First-principles data

We ran r2SCAN on a V_Ba^× center (site 2 of 3) in Ba3MgTaNbO9 in P3m1 (30 atoms per supercell, pure elements as reference) and found that its defect formation enthalpy ΔHf is 9.88 eV. When Hg2Zn3S5 in Cm is calculated with PBEsol, the volume is 21.6 Å³/atom. We ran HSE06 on a Te_Br center in a sheet of NbS2Br2 (1 of 12 replaced) and found that its calculated widest DOS gap near the Fermi level EF is 1.318 eV, its calculated occupied-unoccupied gap is 1.318 eV, its total spin moment ms of the cell is 1 μB and its highest spin magnetic moment among all atomic sites is 0.552 μB. We ran r2SCAN+D3(BJ) on a Sn_Pb^× center in PbBi2SnO6 in R-3 (40 atoms per supercell, pure elements as reference) (remark: doubtful: it includes the strain energy of another functional's geometry) and found that its defect formation enthalpy ΔHf is 0.67 eV. When a (001)-oriented film of TaSn (~11 Å thick, outermost Sn replaced by Ge) is calculated with PBEsol, the calculated band gap is 0.00 eV. When Cd4Zn2Se5Te in P3m1 is calculated with HSE06, the calculated widest DOS gap near the Fermi level EF is 0.756 eV and the calculated occupied-unoccupied gap is 0.756 eV. We ran r2SCAN on a (0001) film of MnPt2Ni9 (about 12 Å thick ({111} on the underlying cubic axes), with Fe for the outermost Ni) and found that its D(E) averaged from about 0.2 eV below to about 0.2 eV above EF is 0.669 states/eV per atom, its spin polarization near the Fermi level is -67.19 % and its highest spin magnetic moment among all atomic sites is 3.725 μB. We ran r2SCAN-L on the (110) surface of YAl in Pm-3m (10.1 Å film) and found that its specific surface energy is 1.09 J m-2.